Simulation summary

Q: What does ωB97M-V//r2SCAN+rVV10 give for the ligand transfer F* + TiCl4 → Cl* + TiFCl3, which hands Cl to a top Al atom (originally bonded to 3 O and 3 F; already with 2 Cl in place of as many F) on fluorinated alpha-Al$_{2}$O$_{3}$(0001), 15.3 F/nm² (1.37 nm² cell) (remark: r2SCAN+rVV10 missed its lab check on barriers; a higher saddle may lie on the way; a lower path may exist; a surface atom is also pulled from its site; the saddle may be that of another motion)?
A: The forward activation barrier starting from the adsorbed reactant is 2.04 eV, the energy of the transition state relative to the isolated reactants is 1.64 eV and the reverse barrier from an intermediate is 0.68 eV.

Task: estimate the r2SCAN+rVV10 result for the reaction Ga(CH3)3(g) + NH2* → NH(Ga(CH3)2)* + CH4(g) (exchange with a surface group; the two bonds swap partners) at a surface Al atom on AlN (10-10) surface, otherwise clean (a neighbouring N bears H, 1.23 nm² cell) (remark: not checked against measurements; other bonds change too; the reference surface relaxed to a lower form; the surface rearranged as it relaxed).
Answer: reaction barrier starting from an intermediate, E$_{act}$ 1.77 eV, apparent activation energy (TS relative to the separated reactants) -1.27 eV and reverse barrier from an intermediate 1.70 eV

Task: estimate the HSE06-D3(BJ)//r2SCAN+rVV10 with a ωB97M-V cluster correction result for the etch step (*N)3Si(OH) + H2O(g) → (*N)2Si(OH)2 + *NH (H2O breaking the Si-N back bond, with a neighbouring group of the surface as the proton's relay) on β-Si$_{3}$N$_{4}$(10-10) with 4.5 × 10¹⁴ NH$_{2}$/cm² and 4.5 × 10¹⁴ NH/cm² (1.32 nm² cell) (remark: r2SCAN+rVV10 missed its lab check on barriers).
Answer: E(TS) − E(adsorbed reactants) 2.97 eV, E(TS) − E(separated reactants) 2.38 eV and reverse activation energy 2.55 eV

Q: What does HSE06-D3(BJ)//r2SCAN+rVV10 give for the reaction InMe3 → InMe2* + Me* (dissociative adsorption) on clean monoclinic HfO$_{2}$(-111) (1.31 nm² cell) (remark: r2SCAN+rVV10 missed its lab check on barriers; the saddle may be that of another motion)?
A: The E(TS) − E(adsorbed reactants) is 0.23 eV, the ΔE‡ relative to separated reactants is -1.42 eV and the reverse activation energy is 0.10 eV.

Q: What does RPBE//r2SCAN+rVV10 give for the etch step *SnF + *O + HF(g) + H2O(g) → *SnF-F + *O-H + H2O(g), where F is shared with Sn and Sn (HF splitting its H-F bond over SnF and O, with H2O as the proton's relay) on fluorinated rutile SnO2(110), with 4.7 terminal F and 4.7 bridging F per nm² (1.29 nm² cell) (remark: not checked against measurements; a barrierless path may exist; a higher saddle may lie on the way; sensitive to the slab's thickness; the products lie above the transition state; the saddle covers only a later part of the step)?
A: The E$_{a}$ from the initial state of the path is 0.28 eV and the energy of the transition state relative to the isolated reactants is 0.05 eV.

Task: estimate the HSE06-D3(BJ)//r2SCAN+rVV10 with a ωB97M-V cluster correction result for the reaction O-SnMe3* + H2O → O-SnMe2(OH)* + CH4 (co-reactant's ligand exchange; following O-H* + SnMe4 → O-SnMe3* + CH4; the grafted Sn is bonded to one O of the surface) on α-cristobalite SiO$_{2}$(101) with a single-silanol surface concentration of 4.9 × 10¹⁴ cm⁻² (1.63 nm² cell) (remark: r2SCAN+rVV10 missed its lab check on barriers).
Answer: E(TS) − E(adsorbed reactants) 1.74 eV, ΔE‡ relative to separated reactants 1.02 eV and reverse barrier from the adsorbed products 1.96 eV

Task: estimate the RPBE//r2SCAN+rVV10 result for the etch step (*Ge)(*GeH)2GeF + HF(g) → (*GeH)2GeF2 + *GeH (HF breaking the Ge-Ge back bond) on (110) surface of germanium with every outermost atom terminated by a single hydrogen atom (1.36 nm² cell) (remark: r2SCAN+rVV10 missed its lab check on barriers).
Answer: E(TS) − E(adsorbed reactants) 1.74 eV, E(TS) − E(separated reactants) 1.56 eV and reverse activation energy 1.41 eV

Task: estimate the rev-vdW-DF2//r2SCAN+rVV10 result for the etch step *ZnF + HF(g) → *ZnF-F + H (on 1 O), where F is shared with Zn and Zn (HF splitting its H-F bond) on wurtzite ZnO(0001) fluorinated with 5.6 bridging F nm⁻² (at a site with one Zn that starts bonded to O at 1.93, O at 1.93, O at 1.94 and F at 2.07 Å, 1.08 nm² cell) (remark: not checked against measurements; a barrierless path may exist; the polar slab has an unscreened field).
Answer: E(TS) − E(adsorbed reactants) 1.27 eV, E(TS) − E(separated reactants) 0.36 eV and reverse activation energy 0.50 eV